First-principles data

DFT (r2SCAN) gives Mo substituting for Si at the coincidence interface of tetragonal MoSi2(110) with N-terminated WC-type TaN(0001) (substituting for Si 0.3 Å from the interface plane, towards the TaN, one antisite atom per 0.71 nm², matched at 4:9 surface cells, rotated by 0.1°, TaN strained by 2.8% and 2.5%) (remark: not checked against measurements; an idealized interface, with no sites tried inside the TaN; the antisite atom relaxes over 1 Å off that site) an E_seg vs. substitutional solute in bulk MoSi2 (E_seg < 0: segregation favored) of -2.61 eV.
RPBE predicts that P substitution for Mo at the (114)[1-10] symmetric tilt GB in C11b-type MoSi2 (one solute atom per 0.81 nm²) (remark: not checked against measurements; the solute relaxes over 1 Å off that site) has a solute segregation energy to the energetically preferred site from a substitutional site in bulk MoSi2 (negative if bound) of -2.45 eV.
DFT (PBEsol) gives As substituting for Si at the coincidence interface of tetragonal MoSi2(110) with Si-terminated 3C-SiC(111) (one solute atom per 0.71 nm², matched at 4:9 surface cells, rotated by 0.1°, SiC strained by -2% and -2.3%) (remark: not checked against measurements; an idealized interface, with no sites tried inside the SiC) a solute segregation energy to the energetically preferred site from a substitutional site in bulk MoSi2 (negative if bound) of -0.74 eV.
DFT (r2SCAN) predicts that B substituting for Si at the metastable form of the coincidence interface of tetragonal MoSi2(110) with O-terminated α-quartz SiO2(0001) (substituting on the most compressed Si site, one solute atom per 1.59 nm², matched at 9:7 surface cells, rotated by 19°, SiO2 strained by 4.4% and 4%) (remark: not checked against measurements; an idealized interface, with no sites tried inside the SiO2; the partner has distorted; the clean interface may be only metastable; the host has moments that may be an artifact) has an E_seg vs. substitutional solute in bulk MoSi2 (E_seg < 0: segregation favored) of -0.55 eV.
rev-vdW-DF2 gives Si substituting for Mo at the coincidence interface of tetragonal MoSi2(110) with two sheets of graphene (one antisite atom per 0.71 nm², matched at 4:13 surface cells, rotated by 13.9°, graphene strained by 2.1% and 1.8%) (remark: not checked against measurements; an idealized interface, with no sites tried inside the graphene) a solute segregation energy to the energetically preferred site from a substitutional site in bulk MoSi2 (negative if bound) of -4.26 eV.
DFT (r2SCAN) gives Si substituting for Mo at the coincidence interface of tetragonal MoSi2(110) with Ti-terminated TiN(111) (substituting on the most open Mo site, one antisite atom per 0.71 nm², matched at 4:9 surface cells, rotated by 0.1°, TiN strained by 0.9% and 0.6%) (remark: not checked against measurements; an idealized interface, with no sites tried inside the TiN) an E_seg vs. substitutional solute in bulk MoSi2 (E_seg < 0: segregation favored) of -4.19 eV.